crystal & case & method & remark & result \\
\hline
bare W(110) & trimethoxy(phenyl)silane adsorbed, 1.13 nm² cell & transition-state theory on optB88-vdW//r²SCAN+rVV10 & not checked against measurements; crowded by its periodic images & activation energy for molecular desorption from the Arrhenius equation at 250 °C 3.80 eV; log10 of the rate constant for non-dissociative desorption in s⁻¹ at 150 °C -23.4; log10 of the rate constant for non-dissociative desorption in s⁻¹ at 250 °C -14.7; log10 of the rate constant for non-dissociative desorption in s⁻¹ at 350 °C -8.9; log10 of the rate constant for non-dissociative desorption in s⁻¹ at 450 °C -4.7 \\
clean (100)-oriented TiN surface & bis(cyclopentadienyl)ruthenium adsorbed on a full inhibitor layer of pyridine (bound by pyridine → C5H4N* + ½ H2; 4.5 per nm²), less one molecule per cell,, 1.78 nm² cell & transition-state theory on optB88-vdW//r²SCAN+rVV10 & not checked against measurements; with estimated vibrations & activation energy for molecular desorption from the Arrhenius equation at 250 °C 0.61 eV; log10 of the rate constant for non-dissociative desorption in s⁻¹ at 150 °C 9.0; log10 of the rate constant for non-dissociative desorption in s⁻¹ at 250 °C 10.4; log10 of the rate constant for non-dissociative desorption in s⁻¹ at 350 °C 11.4 \\
bare Ru(0001) surface & (tert-butylimido)tris(dimethylamido)tantalum adsorbed, 1.01 nm² cell & transition-state theory on optB88-vdW//r²SCAN+rVV10 & not checked against measurements; crowded by its periodic images & activation energy for molecular desorption from the Arrhenius equation at 250 °C 3.34 eV; log10 of the rate constant for non-dissociative desorption in s⁻¹ at 150 °C -16.1; log10 of the rate constant for non-dissociative desorption in s⁻¹ at 250 °C -8.5; log10 of the rate constant for non-dissociative desorption in s⁻¹ at 350 °C -3.4; log10 of the rate constant for non-dissociative desorption in s⁻¹ at 450 °C 0.3 \\
a-HfO2 with a surface OH coverage of 6.7 per nm² & (cyclopentadienyl)tris(dimethylamido)hafnium adsorbed on a full inhibitor layer of 3-hexyne (bound by hexyne + H* → C6H11*; 2.5 per nm²), less one molecule per cell,, 1.19 nm² cell & transition-state theory on HSE06-D3(BJ)//r²SCAN+rVV10 & not checked against measurements; one patch of a glass that a learned potential made; with estimated vibrations & activation energy for molecular desorption from the Arrhenius equation at 250 °C 1.12 eV; log10 of the rate constant for non-dissociative desorption in s⁻¹ at 150 °C 5.8; log10 of the rate constant for non-dissociative desorption in s⁻¹ at 250 °C 8.3; log10 of the rate constant for non-dissociative desorption in s⁻¹ at 350 °C 10.0 \\
a-SiO2 with a surface OH coverage of 4.1 per nm² & methoxo(methyl)bis(methylcyclopentadienyl)hafnium adsorbed, 1.45 nm² cell & transition-state theory on optB88-vdW//r²SCAN+rVV10 & not checked against measurements; one patch of a glass that a learned potential made; the reference surface relaxed to a lower form; the slab has a lower form & activation energy for molecular desorption from the Arrhenius equation at 250 °C 1.75 eV; log10 of the rate constant for non-dissociative desorption in s⁻¹ at 150 °C -0.9; log10 of the rate constant for non-dissociative desorption in s⁻¹ at 250 °C 3.1; log10 of the rate constant for non-dissociative desorption in s⁻¹ at 350 °C 5.8; log10 of the rate constant for non-dissociative desorption in s⁻¹ at 450 °C 7.7 \\
a-Al2O3 with a surface OH coverage of 7.2 per nm² & acetylacetone (enol) adsorbed, 1.11 nm² cell & transition-state theory on optB88-vdW//r²SCAN+rVV10 & not checked against measurements; one patch of a glass that a learned potential made; the slab has a lower form & activation energy for molecular desorption from the Arrhenius equation at 250 °C 1.40 eV; log10 of the rate constant for non-dissociative desorption in s⁻¹ at 150 °C 2.1; log10 of the rate constant for non-dissociative desorption in s⁻¹ at 250 °C 5.3; log10 of the rate constant for non-dissociative desorption in s⁻¹ at 350 °C 7.5; log10 of the rate constant for non-dissociative desorption in s⁻¹ at 450 °C 9.0 \\
amorphous TiO2 with 4.1 OH per nm² & HfCl4 adsorbed on a full inhibitor layer of 3-hexyne (bound by hexyne + H* → C6H11*; 2.7 per nm²), 1.46 nm² cell & transition-state theory on optB88-vdW//r²SCAN+rVV10 & not checked against measurements; one patch of a glass that a learned potential made; with estimated vibrations & activation energy for molecular desorption from the Arrhenius equation at 250 °C 1.83 eV; log10 of the rate constant for non-dissociative desorption in s⁻¹ at 150 °C -4.0; log10 of the rate constant for non-dissociative desorption in s⁻¹ at 250 °C 0.2; log10 of the rate constant for non-dissociative desorption in s⁻¹ at 350 °C 3.0 \\
amorphous RuO2 film on Ru(0001) bearing 3.8 OH/nm² (model of the native oxide on Ru) & tetrakis(dimethylamido)hafnium adsorbed on a full inhibitor layer of acetic acid (bound by AcOH + OH* → C2H3O2* + H2O; 3.8 per nm²), less one molecule per cell,, 1.57 nm² cell & transition-state theory on rev-vdW-DF2//r²SCAN+rVV10 & not checked against measurements; a better pose may have been missed; its electronic state is in doubt; one patch of a glass that a learned potential made; the reference layer relaxed to a lower form; with estimated vibrations & activation energy for molecular desorption from the Arrhenius equation at 250 °C 0.77 eV; log10 of the rate constant for non-dissociative desorption in s⁻¹ at 150 °C 9.9; log10 of the rate constant for non-dissociative desorption in s⁻¹ at 250 °C 11.6; log10 of the rate constant for non-dissociative desorption in s⁻¹ at 350 °C 12.8 \\
amorphous WO3, OH coverage 4.1 nm⁻² (native WOx model) & MoCl5 adsorbed on a full inhibitor layer of butanethiol (bound by BuSH + OH* → C4H9S* + H2O; 4.1 per nm²), less one molecule per cell,, 1.46 nm² cell & transition-state theory on optB88-vdW//r²SCAN+rVV10 & not checked against measurements; one patch of a glass that a learned potential made; with estimated vibrations & activation energy for molecular desorption from the Arrhenius equation at 400 °C 1.45 eV; log10 of the rate constant for non-dissociative desorption in s⁻¹ at 250 °C 3.3; log10 of the rate constant for non-dissociative desorption in s⁻¹ at 400 °C 6.4; log10 of the rate constant for non-dissociative desorption in s⁻¹ at 550 °C 8.4 \\
AlN(0001) with 3/4 ML NH2 and 1/4 ML NH3 on the top-layer Al atoms & tetrakis(dimethylamido)molybdenum adsorbed, 1.00 nm² cell & transition-state theory on optB88-vdW//r²SCAN+rVV10 & not checked against measurements; the polar slab has an unscreened field & activation energy for molecular desorption from the Arrhenius equation at 250 °C 0.74 eV; log10 of the rate constant for non-dissociative desorption in s⁻¹ at 150 °C 8.5; log10 of the rate constant for non-dissociative desorption in s⁻¹ at 250 °C 10.3; log10 of the rate constant for non-dissociative desorption in s⁻¹ at 350 °C 11.4; log10 of the rate constant for non-dissociative desorption in s⁻¹ at 450 °C 12.2 \\
bare Co(0001) surface & MoO2Cl2 adsorbed on a full inhibitor layer of 3-hexyne (bound by hexyne → C6H9* + ½ H2; 3.4 per nm²), less one molecule per cell,, 1.47 nm² cell & transition-state theory on rev-vdW-DF2//r²SCAN+rVV10 & not checked against measurements; the reference layer relaxed to a lower form; with estimated vibrations & activation energy for molecular desorption from the Arrhenius equation at 400 °C 2.19 eV; log10 of the rate constant for non-dissociative desorption in s⁻¹ at 250 °C -3.9; log10 of the rate constant for non-dissociative desorption in s⁻¹ at 400 °C 0.8; log10 of the rate constant for non-dissociative desorption in s⁻¹ at 550 °C 3.8 \\
bare Cu(111) surface & (cyclopentadienyl)tris(dimethylamido)hafnium adsorbed on a full inhibitor layer of diethyl sulfide (bound by Et2S → C4H9S* + ½ H2; 2.7 per nm²), less one molecule per cell,, 1.48 nm² cell & transition-state theory on r²SCAN+rVV10 & not checked against measurements; with estimated vibrations & activation energy for molecular desorption from the Arrhenius equation at 250 °C 0.88 eV; lg(A/s⁻¹) for desorption of the undissociated molecule, T = 250 °C 19.1; log10 of the rate constant for non-dissociative desorption in s⁻¹ at 150 °C 8.6; log10 of the rate constant for non-dissociative desorption in s⁻¹ at 250 °C 10.7; log10 of the rate constant for non-dissociative desorption in s⁻¹ at 350 °C 12.0 \\